Computed values

Crystal; Symmetry; Method; N(E) within ~0.4 eV of E_F [states/eV per atom]
Be₄ReGa; F-43m, No. 216; WC; 0.472